formula, symmetry, measured, method, remark, result
orthorhombic BeScAlO4, Pnma, -, GW (G0W0@r2SCAN), -, calculated VBM–CBM gap 8.2 eV
(0001) rhombohedral MgPd2Tl2Pb surface, R3m, -, RPBE, relaxed again to a volume 8% larger than its try's, E_ads(H) from RPBE 0.23 eV; ΔE_ads(CO) at the RPBE level -0.41 eV; ΔE_H* − ΔE_CO* from RPBE 0.64 eV
trigonal iron(III) oxychloride (FeOCl), P-3m1, FeOCl (Pmmn): formation enthalpy = -407.1 kJ/mol (298 K), r2SCAN+rVV10, -, formation energy -1.3 eV atom⁻¹
orthorhombic Ca3AlN3, Pnma, -, HSE06, -, "calculated smallest direct band-gap energy Eg,dir 3.20 eV"
orthorhombic BaRuGe, Cmcm, -, r2SCAN, -, net magnetic moment μ 0.0 Bohr magnetons per atom
hexagonal AcPtGa, P-62m, -, r2SCAN, -, formation energy -1.0 eV atom⁻¹
triclinic Ba2Ag6S5, P-1, -, r2SCAN+rVV10, -, net magnetic moment μ 0.0 Bohr magnetons per atom
hexagonal Pd6SiTe2, P-62m, -, r2SCAN, -, net magnetic moment μ 0.0 Bohr magnetons per atom